r2SCAN with the coupling to phonons predicts that tetragonal Nb3Se2 (I4/mmm) has a Sommerfeld coefficient γ (r2SCAN, SOC-corrected where applicable) of 5.45 mJ/(mol K²).
DFT-r2SCAN predicts that Ti2Ta2C3 (C2/m) has a crystallographic density Dx of 9.73 g/cm³, a ΔE vs. competing phases of 21 meV atom⁻¹, a cohesive energy Ec of 7.75 eV per atom and a Fermi-level density of states of 0.29 per eV per atom.